First-principles data

## hydroxylated α-cristobalite SiO$_2$(101) (single silanols, 4.9 OH/nm²), band of the bend of OH bonded to Si (the highest in wavenumber of 3 such; one mode per cell) at the reacting site before the step O-Ru(C5H5)(CO)2* + H2O → O-Ru(OH)(CO)2* + CpH (earlier: RuCpEt(CO)2 binds at O-H and loses Et as C2H6), A$_{cell}$ = 1.6 nm²
r²SCAN+rVV10 results
remark: not checked against measurements
infrared intensity (per cell, field normal to the surface): 51 km/mol